Computed values

Calculations on the etch step *MoI + *I → MoI2(g) (the Mo is an adatom, and takes I from the terrace) on Mo(110) with 3.6×10¹⁴ cm⁻² I adsorbed on the terrace (1.12 nm² surface cell) with RPBE//r2SCAN+rVV10 (remark: not checked against measurements; other bonds change too) yield a surface reaction energy before product desorption of 0.02 eV.